crystal, system, functional, remark, result
interstitial Ni in amorphous Nb₂O₅, "charge +2, mean over cells", r²SCAN, a learned potential made the glass, Bader charge on the nickel (Ni) atom at the migration transition state 1.31 e; saddle-point net spin moment for migration 2 μB; nearest-neighbor distance of Ni at the transition state of migration 1.95 Å; strain energy of the amorphous host at the migration saddle point 2.28 eV
interstitial Ni in amorphous SrTiO₃, "charge +1, mean over cells' lowest sites", r²SCAN, a learned potential made the glass, Bader charge of Ni 0.70 e; net magnetic moment (spin) 1 μB